First-principles data

formula & symmetry & theory & lowest optical-branch frequency at the BZ center (negative for an imaginary mode) [1/cm] \\
\hline
NbRuPd & P63/mmc & MACE-MPA-0 (machine-learned potential) & 79.80 \\
VTaTi2Ge2 & #115 & DFT-HSE06 & 114.0 \\